When Ti3Mn4Ga [P4/mmm, no. 123] is calculated with DFT (r2SCAN), the mean Bader charge (Ti) is 1.04 e, the mean Bader charge (Mn) is -0.66 e and the mean Bader charge (Ga) is -0.49 e.
When MgVAsO6 [P-31c, no. 163] is calculated with DFT (r2SCAN), the mean Bader charge (Mg) is 1.79 e, the mean Bader charge (V) is 2.38 e, the mean Bader charge (As) is 2.91 e and the mean Bader charge (O) is -1.18 e.
We ran DFT (r2SCAN) on InGa3N4 [P3m1, no. 156] and found that its mean Bader charge (In) is 1.55 e, its mean Bader charge (Ga) is 1.64 e and its mean Bader charge (N) is -1.62 e.
We ran r²SCAN+rVV10 on BaHfSe3 [P-1, no. 2] and found that its mean Bader charge (Ba) is 1.53 e, its mean Bader charge (Hf) is 2.05 e and its mean Bader charge (Se) is -1.19 e.